First-principles data

DFT (r2SCAN) gives La2CdAl3 [Pmma] a total magnetic moment per atom of 0.00 μB per atom. DFT (r2SCAN) predicts that Zr2Ir2PbBi [P-4m2] has a total magnetic moment per atom of 0.00 μB per atom. DFT (r2SCAN) gives BC$_3$Li [#8] a total magnetic moment per atom of 0.00 μB per atom. DFT (r2SCAN) predicts that GdCo2B2 [I4/mmm] has a total magnetic moment per atom of 1.42 μB per atom. In experiments on GdCo2B2 (I4/mmm), the saturation moment per atom is 1.28 μB. r2SCAN+rVV10 predicts that As$_2$Be$_4$Rb$_2$Si [#10] has a total magnetic moment per atom of 0.00 μB per atom. DFT (r2SCAN) gives Ca$_5$Mn$_2$Na$_4$Te$_9$ [#12] a total magnetic moment per atom of 0.00 μB per atom. r2SCAN+rVV10 predicts that CuIO$_2$Sr$_2$ [#166] has a total magnetic moment per atom of 0.00 μB per atom. DFT (r2SCAN) predicts that LiTiF4 [I41md] has a total magnetic moment per atom of 0.00 μB per atom. DFT (r2SCAN) gives In$_2$Li$_3$Rh [#189] a total magnetic moment per atom of 0.00 μB per atom. DFT (r2SCAN) gives AcBaCuO$_5$Tl [#4] a total magnetic moment per atom of 0.00 μB per atom. r2SCAN+U predicts that manganese(II) perrhenate [#8] has a total magnetic moment per atom of 0.00 μB per atom. r2SCAN+rVV10 gives strontium copper tellurate [#87] a total magnetic moment per atom of 0.00 μB per atom.